With r²SCAN + Boltzmann transport with electron-phonon scattering, we obtain for cubic AlPdLi2 (space group F-43m) (remark: this method missed its lab check on Hall coefficients for a constant mean free path) an ordinary R_H (295 K, B → 0) of 0.648 ×10⁻¹⁰ m³/C and a phonon-limited Hall mobility μ_H at 295 K of 8.7 cm2/V·s.
With PBEsol, we obtain for Mn diffusing interstitially in orthorhombic HfO2 (space group Pca2_1) (path: the lowest for long-range travel along one line, charge +3) (remark: depends on the cell's size; the supercell may bias an open shell's anisotropy; not checked against measurements) a strain derivative of the migration barrier for biaxial strain in the (001) plane (tensile positive) of -108 meV/% and a change in migration barrier per unit tensile strain, uniaxial stress along [100] of -86 meV/%.
Calculations on Ge on Si's site next to N on O's site in alpha-quartz SiO2 (space group P3221) (charge +1, spin 1, about C1 symmetry, nucleus: N with 1 Si at 1.81 Å and 1 Ge at 1.90 Å, part of the defect and with the most spin) with r²SCAN on HSE06 geometries (remark: in a test radical the isotropic part was over 25% off the all-electron value) yield an isotropic hyperfine parameter A_iso of ¹⁴N of 54.5 MHz and a nitrogen-14 anisotropic hyperfine parameter (A∥ − a)/2 of -21.6 MHz.
With LAK + Boltzmann transport, we obtain for IrAl(100)-Ir (CsCl prototype), flat clean surface (single primitive cell in the surface plane, no lateral supercell) (remark: the same calculation in r2SCAN missed its lab check on pure metals) a degree of diffuse electron scattering, 1 - p (0 when purely specular) of 0.004, a resistivity size-effect coefficient per surface, Δρ × t, thick-film limit of 0.24 μΩ cm nm, a diffuse scattering fraction 1 - p before relaxation (0 for specular scattering) of 0.002 and a slope of film resistivity versus inverse thickness per surface, thick-film limit, if surface scattering were fully diffuse of 53.61 μΩ cm nm.
With PBE0-D3(BJ)//ωB97X-D3(BJ), we obtain for the gas-phase dissociation GaMe2(CF3) → GaMe2 + CF3 (remark: not checked against measurements) a BDE(0 K) of 3.11 eV.
Calculations on interstitial La in a-C:H (36 at.% H) (q = 0, average of the lowest-energy sites of the cells) with DD-PBE0 on r²SCAN geometries (remark: not checked against measurements; the glass is a bond-switching model; the glass settled further in some cells) yield a solution energy relative to a free La atom of -3.22 eV.
With HSE06 on r²SCAN geometries, we obtain for a Ga atom (bonded to 4 O and 1 H; to 4 O without the defect; 1.75 Å from the defect) at an O vacancy holding one H (charge -1; as H on metal; the missing O was bonded to 1 In, 2 Ga and 1 Zn; nearest metals Ga at 1.8 Å, In at 2.0 Å, In at 2.2 Å, Zn at 2.5 Å and In at 3.2 Å) in amorphous In-Ga-Zn-O (In:Ga:Zn = 1:2:1) (remark: such values missed their lab check; a learned potential made the glass; the structure isn't a minimum in HSE06; metals trap two of the electrons, and in HSE06 such forms are almost never as stable as charge +1) a gallium-71 quadrupolar coupling C_Q of 11.7 MHz.
Calculations on the product complex of the gas-phase ligand exchange Ti(N(CH3)2)3Cp + AlH3 → TiH(N(CH3)2)2Cp + AlH2(N(CH3)2) (spin-zero state) with r²SCAN-D4//ωB97X-D3(BJ) (remark: not checked against measurements) yield an enthalpy minus the summed enthalpies of the isolated reactants, all at 298 K of -147.5 kJ mol⁻¹.
Calculations on gaseous GaMe2(CF3) (name: dimethyl(trifluoromethyl)gallium) with binary-encounter-Bethe (BEB) theory on Hartree-Fock orbitals with an ωB97M-V threshold (remark: not checked against measurements) yield a total EI cross section (100 eV) of 12.5 Å², a total EI cross section (200 eV) of 10.8 Å², a total EI cross section (500 eV) of 6.95 Å² and a total EI cross section (1000 eV) of 4.41 Å².
Calculations on dissociative electron attachment to gas-phase BHI2 yielding I⁻ and BHI with PBE0-D3(BJ)//ωB97X-D3(BJ) (remark: not checked against measurements) yield a thermochemical threshold at 0 K of 0.57 eV.
With ωB97M-V//r²SCAN+rVV10, we obtain for MgCp2 adsorbed on Si(100)-(2×1), with one Cl on each dimer atom (coverage 0.85 per nm², intact) (remark: not checked against measurements) an adsorption energy (negative if bound) of -0.55 eV.
With r2SCAN, we obtain for P substituting for Al at the Σ3 (112)[1-10] symmetric tilt grain boundary in CsCl-type RuAl (substituting on the most open Al site, one solute atom per 0.87 nm²) (remark: not checked against measurements; the host has moments that may be an artifact) a segregation energy from substitutional solution in the RuAl bulk (negative when the solute is bound) of 0.41 eV.
With r²SCAN+rVV10, we obtain for wurtzite Al0.67Sc0.33N co-doped with Zn (8.33% of cation sites) and Hf (8.33% of cation sites) (zero stress, single Al24Sc16Hf4Zn4N48 SQS, monodomain state) (remark: this method missed its lab check; functionals disagree widely) an effective piezoelectric coefficient d33,f of a clamped film along c of 19.53 pm/V.
Calculations on the gas-phase reaction SiH3(OMe) → SiH2(OMe) + H with PBE0-D3(BJ) yield a BDE_298 of 366.0 kJ mol⁻¹ and a ΔrS(298 K, 1 bar) of 123 J/(mol K).
With RPBE on rescaled r²SCAN geometries, we obtain for an isolated [110] nanowire with a diameter of 1.2 nm, made of cubic AlPt (space group P2_13) (longitudinal transport at 300 K, one 54-atom Al27Pt27 unit per period) (remark: not checked against measurements) a G_ball of 3.34 G₀, a G_ballistic/A of 0.222 ×10¹⁵ S/m², a ballistic conductance per unit area normalised by its bulk value of 0.981 and a σ/σ_bulk (same constant τ) of 0.370.
Calculations on the gas-phase reaction Zr(NEtMe)(OMe)3 → Zr(NEtMe)(OMe)2 + OMe with CCSD(T)//PBE0-D3(BJ) (remark: not checked against measurements) yield a BDE_298 of 471.3 kJ mol⁻¹.
With r2SCAN, we obtain for polar orthorhombic Hf0.5Zr0.5O2 (space group 29) with a cation-site Ge fraction of 3.12% (at zero stress, single quasirandom Zr16Hf15GeO64 supercell without domain walls, tensor axes: 1 long axis, 3 along P (P = 0 in fluorite)) (remark: not checked against measurements) a d33 piezoelectric coefficient of -1.8 pm/V, a d31 piezoelectric coefficient of -5.2 pm/V, a d32 piezoelectric coefficient of -2.1 pm/V, a d15 piezoelectric coefficient of -4.9 pm/V, a d24 piezoelectric coefficient of 8.8 pm/V and an effective piezoelectric coefficient d33,f of a clamped film along c of -3.76 pm/V.
With r²SCAN+rVV10, we obtain for rutile TiO2 with 1 Al for Ti and 1 interstitial Li in 8 formula units (lowest arrangement found, stress-free, space group P1) (remark: not checked against measurements) an effective coordination number (ECN) of aluminum of 5.7, a Δr_max(Al) from the ideal site of 0.14 Å, a Δr_max(O) from the ideal site of 0.15 Å, a mean Li–X distance (X = bonded atom) of 1.906 Å, a shortest Li–X bond (X = any bonded atom) of 1.813 Å and an effective coordination number (ECN) of lithium of 4.7.
Calculations on wurtzite Al0.83Sc0.17N with Ga on 8.33% of the cation sites (stress-free, one quasi-random Al36Sc8Ga4N48 cell, single domain) with r²SCAN+rVV10 (remark: not checked against measurements) yield a second-order elastic constant C11 of 348 GPa, a second-order elastic constant C12 of 146 GPa, a second-order elastic constant C13 of 124 GPa, a second-order elastic constant C33 of 292 GPa and a second-order elastic constant C44 of 107 GPa.
Calculations on the gas-phase reaction Ru(EtCp)(dmpd) + Si(OH)4 → Ru(OSi(OH)3)(EtCp) + Hdmpd (second reactant: a molecular model of a silanol, in a model with no Si-H; surface modeled: silica; Hdmpd: 2,4-dimethyl-1,3-pentadiene, dmpd: 2,4-dimethylpentadienyl) with PW6B95-D3(BJ)//ωB97X-D3(BJ) (remark: not checked against measurements; the saddle lies below the separated products; part of the path wasn't followed, so the barrier may be higher) yield a Δ‡H at 298 K (singlet PES, referenced to separated reactants) of 65.4 kJ mol⁻¹.
Calculations on an ordered monolayer of the thiol C8H18S (R-SH → RS* + ½ H2, R = octyl) on bare Cu(111) with optB88-vdW on rev-vdW-DF2 geometries (remark: this kind of calculation missed its lab check; without the metal adatoms that real thiolates bind) yield a most stable coverage by energy per molecule (among 3.64, 4.55 and 5.21) of 3.64 molecules/nm².
With ωB97M-V//ωB97X-D3(BJ), we obtain for gaseous B(CH2Ph)Cl (name: (benzyl)chloroboron) (remark: not checked against measurements) an adiabatic electron affinity of 0.88 eV.
Calculations on an ordered monolayer of the amine C8H19N (R-NH2 → RNH2*, R = octyl) on adsorbate-free Cu2O(111) (areal density 3.23 nm⁻², 1-molecule supercell) with rev-vdW-DF2 (remark: this kind of calculation missed its lab check; such tilts were far too large; a non-stoichiometric surface may be more stable; includes a rearrangement of the surface) yield a chain tilt with respect to the substrate normal of 54 °.
Calculations on a Ga atom (bonded to 4 O; 3.85 Å from the defect) at interstitial H (charge -1; as H on metal; nearest metals Ga at 1.8 Å, In at 2.0 Å, In at 2.7 Å, In at 3.1 Å and In at 3.4 Å) in amorphous In-Ga oxide (In:Ga = 1:1) with r2SCAN (remark: such values missed their lab check; a learned potential made the glass; usually not the lowest form at this charge; includes a lasting rearrangement of the glass) yield a gallium-71 quadrupolar coupling C_Q of 13.6 MHz and an electric-field-gradient (EFG) asymmetry η of 0.30.